rev-vdW-DF2 run on subsurface interstitial O under the stepped Ru(10-15) surface, the most weakly bound atom of an adsorbed layer of 4.9 O atoms/nm² (5 per cell), with the others left on the surface, most stable site 2.15 to 4.3 Å deep finished: height of O above the clean surface's top atoms = -4.43 Å, distance from O to the nearest Ru = 1.90 Å, distance from O to the nearest other O of the layer = 5.59 Å, Bader charge of O = -0.92 e
rev-vdW-DF2 run on TS geometry for migration of atomic oxygen into the IrSi(011) surface terminated by Si, axes b < a < c, the most weakly bound atom of an adsorbed layer of 5.1 O atoms/nm² (4 per cell), with the others left on the surface, between its most stable site up to 2.15 Å deep and that 2.15 to 4.3 Å deep (remark: the layer reconstructs the surface, and other reconstructions may be lower; a whole plane shifted sideways, so it may depend on the slab's size; the saddle leads to a state with a displaced host atom; the saddle leads to a state with another adatom moved) finished: height of O above the clean surface's top atoms = -4.65 Å, distance from O to the nearest Si = 1.76 Å, distance from O to the nearest other O of the layer = 6.22 Å, Bader charge of O = -1.31 e